the product complex of the gas-phase ligand exchange CoCl2 + Al(N(CH3)2)3 → Co(N(CH3)2)Cl + Al(N(CH3)2)2Cl (quartet) was studied in ωB97M-V//ωB97X-D3(BJ) (remark: not checked against measurements), where its H_rel (298 K, separated reactants as zero) equals -228.0 kJ/mol.
The band of the bend of OH bonded to Si (mixed with the Si-O stretch of OH bonded to Si; the highest in wavenumber of 3 such; one mode per cell) at the reacting site after the step O-H* + O-MoCl4* → (O)2MoCl3* + HCl (earlier: MoCl5 binds at O-H and loses Cl as HCl) on amorphous SiO2 with 4.1 OH per nm² (1.5 nm² cell) was studied in rev-vdW-DF2 (remark: not checked against measurements; one small patch, and a learned potential made the glass; another conformer than in r2SCAN+rVV10; the product may have lower forms), where its IR intensity per cell with the field normal to the surface equals 20 km/mol.
Within r²SCAN ΔSCF, Ge on Y's site next to Zr on Y's site in cubic Y2O3 (Ia-3) (charge 0, on the Y site with 6 O at 2.28 Å and the Y site with 6 O at 2.25 to 2.33 Å, atom: Ge with 3 O at 2.00 to 2.06 Å, part of the defect) (remark: such values missed their lab check) is found to have a Ge 2p BE shift referenced to the germanium-on-yttrium defect with charge +1 of -1.57 eV, a Ge 2p initial-state CLS vs. Ge_Y (q = +1) of -1.46 eV and a final-state contribution to the Ge 2p core-level shift relative to Ge on the Y site in charge state +1 of -0.11 eV.
Within r²SCAN+rVV10 on rev-vdW-DF2 geometries, an ordered monolayer of C6H6O (R-OH → RO* + ½ H2, R = phenyl) on Ag(111) (clean surface) (3.47 molecules per nm², 1 per cell) (remark: not checked against measurements) is found to have a SAM formation energy per molecule vs the unfunctionalized surface and gas-phase precursor (negative if exothermic) of -0.36 eV and a substrate work function before coating of 4.56 eV.
Within HSE, H at a regular Si–Si bond near the interface of SiO2 on Si0.75Ge0.25(001) held at the Si lattice constant by strain (1.5 Å into the Si0.75Ge0.25 from interface 1) (remark: one site in one model; the passivant doesn't stay bonded at the defect; the defect moves or rebonds away from this site; this method missed its lab check) is found to have a 73Ge isotropic hyperfine interaction at the main spin-bearing atom, charge state 0 of -131.8 MHz.
O_i near the a-HfO2/a-InGaZn4O7 interface (0.1 Å into the amorphous InGaZn4O7 from interface 2, bonded to 2 O at charge +2, bonded to 1 Ga + 1 Hf + 1 Zn at charge -2) was studied in r²SCAN (remark: one site in one model; the same calculation in HSE06 missed its lab check), where its effective correlation energy U (negative for negative-U behavior), charge state +1 equals 1.42 eV and its effective correlation energy U (negative for negative-U behavior), charge state 0 equals 0.29 eV.
An O atom (bonded to 1 In and 3 Zn at 1.95 to 2.20 Å) in amorphous In-Ga-Zn oxide (In:Ga:Zn = 2:1:3) (defect-free, quenched sample 4) was studied in LAK on r²SCAN geometries (remark: such values missed their lab check; a learned potential made the glass), where its ¹⁷O quadrupole coupling C_Q (eQV_zz/h) equals -3.25 MHz.
Within r²SCAN, Li_Al in AlMo3 (Pm-3n, cubic) (remark: not checked against measurements) is found to have a solution energy of Li relative to bulk Li and bulk Al of 2.17 eV.
An O atom (bonded to 1 In and 2 Ga; 3.48 Å from the defect) at interstitial H (charge -1; as a hydroxyl; nearest metals Ga at 2.3 Å, Ga at 2.4 Å, Ga at 2.6 Å, Ga at 2.7 Å and Ga at 2.8 Å) in a-In–Ga–Zn–O with cation ratio In:Ga:Zn = 1:4:1 was studied in r²SCAN (remark: not checked against measurements; a learned potential made the glass; metals trap two of the electrons, and in HSE06 such forms are almost never as stable as charge +1; includes a lasting rearrangement of the glass; without the cell's charged background, about 0.2 eV higher per unit of positive charge; with the core hole its sign may differ), where its initial-state O 1s core-level binding energy shift relative to the O average in the defect-free film equals 0.23 eV and its initial-state contribution to the O 1s binding energy shift, referenced to the same atom with no defect present equals 0.03 eV.
Within r²SCAN, F on O's site next to Sn on Ga's site in β-Ga2O3 (C2/m) (charge 0, on the O site with 3 Ga at 1.84 to 1.94 Å and the Ga site with 6 O at 1.94 to 2.07 Å) (remark: such values missed their lab check) is found to have an initial-state O 1s core-level binding-energy shift relative to the perfect crystal (single atom 3.0 Å from the defect center, highest value among 3 inequivalent sites at that distance) of 0.34 eV, a defect-induced change in the 1s binding energy of one oxygen atom 3.3 Å from the center of the defect (initial-state model, relative to the perfect crystal) of 0.02 eV, an O 1s BE shift vs. the defect-free crystal in the initial-state approximation (single atom 3.5 Å from the defect centre, 3rd highest in value of 3 environments at this distance) of -0.22 eV, an O 1s BE(defective) − BE(pristine), initial state only, single atom, 2nd highest value of 3 kinds of site at 3.5 Å from the defect centre of -0.13 eV, an average O 1s BE shift vs. the defect-free crystal in the initial-state approximation (2 atoms 3.5 Å from the defect centre, highest-valued of 3 groups at this distance) of 0.08 eV and a defect-induced change in the 1s binding energy of one oxygen atom 4.2 Å from the center of the defect (initial-state model, relative to the perfect crystal) of 0.12 eV.
the decomposition of surface-bound CH2C to surface-bound CHC and H on Ir(111) with 3.9 coadsorbed N atoms per nm² (1.03 nm² cell) was studied in r²SCAN+rVV10//rev-vdW-DF2 (remark: the same calculation in rev-vdW-DF2 missed its lab check on clean surfaces' barriers), where its reaction barrier measured from the adsorbed reactant equals 1.74 eV, its reverse reaction barrier with respect to separately adsorbed products equals 0.96 eV and its transition-state energy relative to that on the clean surface, both referenced to the gas phase equals 0.71 eV.
Al3Ru2 (I4/mmm, tetragonal) (Os2Al3-type structure, in shear on (010) along [100], other stresses relaxed) was studied in r²SCAN, where its Cauchy shear stress at 21% shear strain equals 23.0 GPa.
Within r²SCAN ΔSCF on HSE06 geometries, an Al atom (bonded to 3 N at 1.81 Å; 2.4 Å from the defect's centre; 6.0 Å into the Al0.25Ga0.75N from the interface at the N face (000-1) of GaN) at an N vacancy (charge +3; 6.1 Å into the Al0.25Ga0.75N from the interface at the Ga face (0001) of GaN) in a stack of coherently strained Al0.25Ga0.75N on GaN(0001) (remark: atoms' shifts narrowly missed their lab check; one small model of the interface; the alloy is an ordered stand-in; a final state kept from drawing electrons into an empty level; the frozen core made Al's shifts 12% off in test molecules) is found to have an EB(Al 2p) − ⟨EB⟩(Al 2p inside defect-free Al0.25Ga0.75N) of 1.67 eV.
the reaction CH3OH* → CH2OH* + H* on Ru(0001) precovered with 3.1 Me-amd per nm² (1.59 nm² cell, Me-amd: N,N'-dimethylacetamidinate) was studied in harmonic transition-state theory on RPBE//rev-vdW-DF2 (remark: the reactant is unbound in this method, so this means little), where its log10(k1/s⁻¹), forward step, T = 200 °C equals -7.9, its log10(k1/s⁻¹), forward step, T = 300 °C equals -4.7 and its log10(k1/s⁻¹), forward step, T = 400 °C equals -2.5.
Within r²SCAN on HSE06 geometries, Al on Ti's site next to Ga on Ti's site in rutile TiO2 (P42/mnm) (charge -1, spin 1/2, about C1 symmetry, nucleus: Ti with 6 O at 1.88 to 2.01 Å, 4.52 Å from the atom with the most spin) (remark: this charge is never the stable one) is found to have a ⁴⁷Ti quadrupolar coupling constant of -20.1 MHz and a spin density integrated over the atom's Voronoi cell of 0.000 electrons.
An O atom (bonded to 3 In and 1 Zn; 3.94 Å from the defect) at an O vacancy (charge 0; the missing O was bonded to 3 In; nearest metals In at 1.6 Å, In at 1.9 Å, In at 2.1 Å, In at 3.6 Å and In at 3.6 Å) in amorphous In-Zn oxide (In:Zn = 5:1) was studied in HSE06 on r²SCAN geometries (remark: such values missed their lab check; a learned potential made the glass), where its ¹⁷O quadrupole coupling C_Q (eQV_zz/h) equals 4.21 MHz.